Simulation summary

Within optB88-vdW//rev-vdW-DF2, the reaction Ir(C2H4)2(Cp)* + O* → Ir(cyclo[CCHCHCHCH])(C2H4)2* + OH* on Ir(111) (remark: this method puts whole depositions too far uphill) is found to have a ΔE_r (each adsorbed species calculated separately) of -2.27 eV.
H2(ads) + Cl(ads) → HCl(ads) + H(ads) on Al-terminated Al3Ti(110) was studied in RPBE//rev-vdW-DF2 (remark: not checked against measurements), where its ΔE_r (each adsorbed species calculated separately) equals 1.10 eV.